Simulation summary

Fe4 O24 P7 (#2) / r²SCAN+U / nearest neighbours (P–O): 1.48 Å / nearest neighbours (Fe–O): 1.90 Å
Ti5Sn3S (P63/mcm) / DFT (r2SCAN) / nearest neighbours (Ti–S): 2.45 Å / nearest neighbours (Ti–Sn): 2.83 Å / nearest neighbours (Ti–Ti): 2.83 Å
La2Te3 (I-42d) / r²SCAN+rVV10 / nearest neighbours (La–Te): 3.22 Å
6H-perovskite Ba<sub>3</sub>SmIr<sub>2</sub>O<sub>9</sub> / DFT (r2SCAN) / nearest neighbours (Ir–O): 1.95 Å / nearest neighbours (Sm–O): 2.26 Å / nearest neighbours (Ba–O): 2.89 Å
La<sub>7</sub>Ir<sub>3</sub> intermetallic (#186) / DFT (r2SCAN) / nearest neighbours (La–Ir): 2.89 Å
C<sub>30</sub>H<sub>28</sub>N<sub>2</sub>NiS<sub>4</sub> (#2) / r²SCAN+rVV10 / nearest neighbours (H–C): 1.08 Å / nearest neighbours (N–C): 1.32 Å / nearest neighbours (C–C): 1.39 Å / nearest neighbours (C–S): 1.72 Å / nearest neighbours (Ni–S): 2.19 Å
sodium calcium arsenide (NaCaAs) (#216) / r²SCAN+rVV10 / nearest neighbours (Ca–As): 2.98 Å / nearest neighbours (Na–As): 2.98 Å
GaSn<sub>3</sub> intermetallic (#63) / DFT (r2SCAN) / nearest neighbours (Ga–Ga): 2.74 Å / nearest neighbours (Ga–Sn): 2.94 Å / nearest neighbours (Sn–Sn): 3.12 Å
V5W4Cr (P4/mmm) / DFT (r2SCAN) / nearest neighbours (V–Cr): 2.59 Å / nearest neighbours (V–W): 2.65 Å
C<sub>20</sub>H<sub>14</sub>OS (#11) / r²SCAN+rVV10 / nearest neighbours (C–H): 1.08 Å / nearest neighbours (C–O): 1.24 Å / nearest neighbours (C–C): 1.36 Å / nearest neighbours (C–S): 1.71 Å
YIn(PO4)2 (I-4m2) / DFT (r2SCAN) / nearest neighbours (P–O): 1.54 Å / nearest neighbours (In–O): 2.26 Å / nearest neighbours (Y–O): 2.28 Å
AgZnIn intermetallic (#156) / DFT (r2SCAN) / nearest neighbours (Ag–Zn): 2.71 Å / nearest neighbours (Zn–In): 2.94 Å